## gaseous AlCl2(iPr-amd), name: dichloro(N,N'-diisopropylacetamidinato)aluminium
G0W0@ωB97X-D3(BJ)//ωB97X-D3(BJ) results
BE of occupied level 1 (levels counted from the highest, degeneracies grouped): 8.7 eV